First-principles data

| Formula | Symmetry | Theory | Result |
|---|---|---|---|
| monoclinic ordered Mg0.5Zn0.25Cd0.25Se0.25Te0.75 | Pm | HSE06 | average volume per atom 31.1 Å³/atom |
| tetragonal CoRh2Ge | I4/mmm | PBEsol+SOC | magnetic moment per atom 0.52 Bohr magnetons per atom |